Simulation summary

compound & case & method & remark & E$_{B}$(Cu 2p3/2) (E$_{F}$ = 0, calibrated to one experimental line) [eV] & Cu 2p3/2 chemical shift referenced to the substrate's own Cu 2p3/2 line [eV] & initial-state part of BE(Cu 2p3/2) − BE(substrate Cu 2p3/2) [eV] & relaxation contribution to the Cu 2p3/2 chemical shift with respect to the substrate peak [eV] \\
\hline
bare Cu(111) & surface Cu atom (bonded to 9 Cu, and to N and Co of the adsorbate; 0.1 Å below the adsorbate-free surface's top heavy atom) beside intact adsorbed Co(CO)3(NO), coverage 1.14 per nm² & r2SCAN ΔSCF on r2SCAN+rVV10 geometries & its lab check passed, but had no case like this & 932.97 & 0.17 & 0.34 & -0.17 \\